Calculated properties

r2SCAN+rVV10 run on MoO₂Cl₂ adsorption on fluorinated β-Ga₂O₃(010) (2.9 F_t and 8.7 F_br per nm²), intact molecule, surface coverage 0.73 nm^-2 (remark: the surface is metastable, as it has a lower form) finished: shortest Cl-Ga bond length between adsorbate and surface = 2.55 angstrom, shortest Mo-F bond length between adsorbate and surface = 2.10 angstrom, shortest O-Ga bond length between adsorbate and surface = 1.96 angstrom, largest change in Mo–Cl bond distance upon adsorption = 0.134 angstrom, largest change in Mo–O bond distance upon adsorption = 0.075 angstrom